Calculated properties

Task: estimate the r²SCAN+D3(BJ) result for an ultrathin sheet of BiSbSe2Te.
Answer: electron affinity 4.65 eV